## (11-20)-oriented RuNiCu2 surface [R3m], 5.1 Å film
HSE06 results
remark: doubtful: the cells may be in different spin or electronic states, so their differences needn't come from the stated change
near-Fermi-level density of states (DOS, window half-width ≈ 0.2 eV): 0.374 states/eV per atom